SrSnO3 (space group No. 74) | HSE06@PBE | theoretical widest band gap in the vicinity of the Fermi level 3.433 eV | theoretical energy gap between occupied and unoccupied states 3.433 eV; vs measured: SrSnO3 (Pnma): band gap 4.0 eV (approximate value)